First-principles data

r2SCAN+rVV10 predicts that the reaction MoO2Cl2 → MoOCl2* + O* at a full inhibitor layer of aniline (bound by aniline → C6H6N* + ½ H2; 3.5 per nm²) on (110)-oriented W with a (2×1) superstructure of O in threefold hollows (one O per two surface W atoms) (1.70 nm² cell) (remark: not checked against measurements; the top may be a constrained point on the way into the layer) has an ETS − E(separated reactants) of 0.17 eV and a shift of the transition-state energy by the inhibitor, inhibited less uninhibited surface, each at its best site of 2.40 eV.
ωB97M-V//r2SCAN+rVV10 gives the reaction O-H* + Ni(dmap)2 → O-Ni(dmap)* + Hdmap (Ni(dmap)2 = bis(1-dimethylamino-2-propoxo)nickel) at a full inhibitor layer of (dimethylamino)trimethylsilane (bound by SiMe3(NMe2) + H* → SiC3H9* + C2H7N; 0.7 per nm²) on model SiOCH: methylated a-SiO₂, 2.8 Si-CH₃ nm⁻², 1.4 OH nm⁻² (1.45 nm² cell) (remark: not checked against measurements; an unconfirmed saddle; one patch of a glass that a learned potential made; the slab may have a lower form) an ETS − E(separated reactants) of -0.39 eV, an energy barrier with respect to the adsorbed state of 0.62 eV and a shift of the transition-state energy by the inhibitor, inhibited less uninhibited surface, each at its best site of 0.67 eV.
r2SCAN+rVV10 predicts that the reaction [C4H7O2]* + Ru(EtCp)2 → EtCp* + [C4H7O2]Ru(EtCp)* (Ru(EtCp)2 = bis(ethylcyclopentadienyl)ruthenium) at a full inhibitor layer of butanoic acid (bound by nPrCOOH → C4H7O2* + ½ H2; 6.1 per nm²), less one molecule per cell, on pristine Cu(111) (1.48 nm² cell) (remark: not checked against measurements; a surface atom is drawn up, over an unknown barrier; from a constrained structure, not a true saddle) has an ETS − E(separated reactants) of 5.43 eV and an energy barrier with respect to the adsorbed state of 6.06 eV.
r2SCAN+rVV10 predicts that the reaction [C8H17S]* + HfCp(NMe2)3 → NMe2* + [C8H17S]Hf(C5H5)(NMe2)2 (HfCp(NMe2)3 = (cyclopentadienyl)tris(dimethylamido)hafnium) at a full inhibitor layer of 1-octanethiol (bound by OctSH → C8H17S* + ½ H2; 5.7 per nm²), less one molecule per cell, on pristine Ru(0001) (1.57 nm² cell) (remark: not checked against measurements; from a constrained structure, not a true saddle; the reference layer relaxed to a lower form) has an ETS − E(separated reactants) of 4.99 eV and an energy barrier with respect to the adsorbed state of 5.59 eV.
rev-vdW-DF2//r2SCAN+rVV10 predicts that the reaction HfCp(NMe2)3 → Hf(C5H5)(NMe2)2* + NMe2* (HfCp(NMe2)3 = (cyclopentadienyl)tris(dimethylamido)hafnium) on amorphous HfO₂ with no terminating surface groups (1.19 nm² cell) (remark: r2SCAN+rVV10 missed its lab check on barriers; one patch of a glass that a learned potential made) has an ETS − E(separated reactants) of -2.29 eV.
optB88-vdW//r2SCAN+rVV10 gives the reaction [C5H7O2]* + TiCl4 → Cl* + [C5H7O2]TiCl3* at a full inhibitor layer of acetylacetone (enol) (bound by Hacac → C5H7O2* + ½ H2; 3.4 per nm²), less one molecule per cell, on bare (100) face of TiN (1.78 nm² cell) (remark: not checked against measurements; from a constrained structure, not a true saddle; the top may be a constrained point on the way into the layer) an ETS − E(separated reactants) of -0.51 eV.
r2SCAN+rVV10 predicts that the reaction Si(OH)(OtBu)3 → Si(OH)(OtBu)2* + OtBu* (Si(OH)(OtBu)3 = tris(tert-butoxy)(hydroxy)silane) at a full inhibitor layer of butanethiol (bound by BuSH → C4H9S* + ½ H2; 5.9 per nm²), less one molecule per cell, on pristine Mo(110) (1.54 nm² cell) (remark: not checked against measurements; a structure isn't fully relaxed; a surface atom is drawn up, over an unknown barrier; from a constrained structure, not a true saddle; the inhibitors move aside, over an unknown barrier) has an ETS − E(separated reactants) of 8.08 eV, an energy barrier with respect to the adsorbed state of 8.85 eV and a shift of the transition-state energy by the inhibitor, inhibited less uninhibited surface, each at its best site of 9.76 eV.
HSE06-D3(BJ)//r2SCAN+rVV10 gives the reaction [C6H6N]* + GaCl3 → Cl* + [C6H6N]GaCl2 at a full inhibitor layer of aniline (bound by aniline + OH* → C6H6N* + H2O; 4.5 per nm²) on amorphous Al₂O₃ with 7.2 OH/nm² (1.11 nm² cell) (remark: not checked against measurements; an unconfirmed saddle; one patch of a glass that a learned potential made; the slab has a lower form) an ETS − E(separated reactants) of 1.11 eV and an energy barrier with respect to the adsorbed state of 1.75 eV.